Computed values

1. bare RuAl(110), ordered monolayer of the thiol C18H38S (R-SH → RS* + ½ H2, R = octadecyl), 3.99 molecules per nm², 1 per cell: rev-vdW-DF2 (remark: not checked against measurements; r2SCAN+rVV10's magnetism here may be an artefact) reaction energy per molecule (from the uncoated surface and the gas, negative if favourable) -3.65 eV, reaction energy per area (from the uncoated surface and the gas, negative if favourable) -14.6 eV/nm², work function of the uncoated surface 4.97 eV
2. Al(111) (clean surface), ordered monolayer of the carboxylic acid C19H38O2 (R-COOH → RCOO* + ½ H2, R = octadecyl), 1-molecule cell, 4.84 molecules/nm²: optB88-vdW on rev-vdW-DF2 geometries (remark: not checked against measurements; a thicker slab binds a little more weakly) reaction energy per molecule (from the uncoated surface and the gas, negative if favourable) -3.94 eV